[PBE] InLiO (P4_222, no. 93): density of states within about 0.4 eV of the Fermi level = 0.301 states/eV per atom